Task: estimate the r²SCAN+rVV10 result for Li2Mg5Ge2Te8 (space group P-3m1).
Answer: V/N 25.6 A^3/atom